Calculated properties

Task: estimate the r2SCAN+rVV10 result for the reaction B-C + H2 → B-H + H-C of one molecule with one B-C bond in amorphous SiBCN with 8% H (modelled as Si28B24N54C8H10) (at one 1.64 Å bond picked for a low transition state, with the attacked B bonded to 1 N and 2 C, and the leaving C to 2 B and 2 Si at angles of 91°, 117° and 121° to the bond, before the molecule comes) (remark: the glass is a bond-switching model).
Answer: QTAIM charge of the attacked B center 1.93 e and atoms-in-molecules (AIM) net charge of the leaving carbon -2.56 e